First-principles data

Q: What does HSE06 give for F8MnNi in P-42_1m?
A: The calculated band gap is 3.13 eV.